Task: estimate the B3LYP-D4/C-PCM result for the third transition state in the aqueous cleavage of the Si-O bond of Si(OH)3-OSi(CH3)3 (a cluster model of a silylated oxide or low-k film) by HF (3 further explicit waters, etchant at 1 mol/L, associative path; at this point: Si-O breaks).
Answer: d(Si–O) for the bond to the leaving group 2.200 Å and absolute value of the imaginary frequency 118 1/cm

Task: estimate the B3LYP-D4/C-PCM result for the third transition state for cleavage of the Si–O bond in the SiO2 cluster model Si(OSiH3)2(OH)-OH by H2PO4⁻ in aqueous solution (3 further explicit waters, etchant at 1 mol/L, associative path; at this point: Si-O breaks).
Answer: d(Si–O) for the bond to the leaving group 2.202 Å and absolute value of the imaginary frequency 108 1/cm